Simulation summary

* ordered Sn0.8Ge0.2Se [No. 166]: optB88-vdW atomic volume 27.9 Å3/atom